Calculated properties

Crystal & Symmetry & Theory & V/N [Å³/atom] \\
\hline
La2Co2PbGe3Si2 & C2 & DFT (PBEsol) & 18.7 \\